First-principles data

HSE06 hybrid DFT gives In_Mg in MgV2O4 (space group I4_1/amd, tetragonal) (1 in 4) (remark: not the ground state) a DOS within ~0.4 eV of EF of 0.052 states/eV per atom, a spin polarization around the Fermi energy of 99.95 %, a M_tot per cell of 17 Bohr magnetons and a highest spin magnetic moment among all atomic sites of 1.831 Bohr magnetons.
r2SCAN meta-GGA gives VPt2Pd6 (space group Fmmm, orthorhombic) a DOS within ~0.4 eV of EF of 1.008 states/eV per atom.
r2SCAN meta-GGA gives Hf3Nb3Sn2 (space group R-3, rhombohedral) a DOS within ~0.4 eV of EF of 0.942 states/eV per atom.
DFT (PBEsol) predicts that Ta substituting for Ti (site 1 of 5) in TiAl (space group P3m1) (1 in 20) has a DOS within ~0.4 eV of EF of 0.873 states/eV per atom.
HSEsol gives Cd substituting for Ca in Ca2RhAgN (space group P4/mmm) (1 in 12) a DOS within ~0.4 eV of EF of 0.299 states/eV per atom.
HSE06 hybrid DFT gives Co4CuAl5 (space group P4/mmm, tetragonal) a DOS within ~0.4 eV of EF of 0.231 states/eV per atom.
HSE06 hybrid DFT gives Ti substituting for Nb in Sc2NbZn (space group P4/mmm) (1 in 8) (remark: doubtful: the average over energy may be far from the value at the Fermi level itself, and can even change the other way) a DOS within ~0.4 eV of EF of 0.628 states/eV per atom.
OFR2 gives Y_Ca in Ca6VO8 (space group Fm-3m, cubic) (1 in 12) (remark: doubtful: the average over energy may be far from the value at the Fermi level itself, and can even change the other way) a DOS within ~0.4 eV of EF of 0.167 states/eV per atom.
r2SCAN+rVV10 gives Mo_Fe (site 1 of 3) in Fe3Co5 (space group P4mm, tetragonal) (1 in 12) a DOS within ~0.4 eV of EF of 0.700 states/eV per atom, a spin polarization around the Fermi energy of -52.87 %, a M_tot per cell of 69.53 Bohr magnetons and a highest spin magnetic moment among all atomic sites of 3.088 Bohr magnetons.
DFT (PBEsol) gives neutral Ti_Sn in Ti2CuSn (space group P4/mmm, tetragonal) (32-atom cell) a DOS within ~0.4 eV of EF of 1.089 states/eV per atom.
vdW-DF2 gives Cd_Al (site 6 of 10) in AgAl5 (space group P3m1, trigonal) (1 in 40) a DOS within ~0.4 eV of EF of 0.364 states/eV per atom.
BLYP predicts that LaAgZn2 (space group Pnma, orthorhombic) has a DOS within ~0.4 eV of EF of 0.704 states/eV per atom.
rSCAN predicts that neutral Hf_i in Hf4BC3 (space group Pm-3m, cubic) (32-atom cell) has a DOS within ~0.4 eV of EF of 0.152 states/eV per atom.
r2SCAN meta-GGA gives Au_Cu in Ti4CuGaN2 (space group P-6m2, hexagonal) (1 in 4) a DOS within ~0.4 eV of EF of 0.491 states/eV per atom.
DFT-LDA gives Au_Ni in Ni4AgIn (space group F-43m, cubic) (1 in 16) (remark: not the ground state; doubtful) a DOS within ~0.4 eV of EF of 1.019 states/eV per atom.
DFT-LDA predicts that TiMo3Te8 (space group Pmm2, orthorhombic) has a DOS within ~0.4 eV of EF of 0.457 states/eV per atom.